Computed values

Formula & Case & Method & Remark & Result \\
\hline
orthorhombic tin(II) fluoride(001) & outermost layer F, subsurface Sn & DFT (r2SCAN) & - & calculated surface band gap 3.66 eV \\
cubic double perovskite strontium aluminum niobate & interstitial H & hybrid DFT (HSE06) & further charges may be stable & trap level Et − Ev (−/+) 3.83 eV; trap depth Ec − Et (−/+) 0.69 eV \\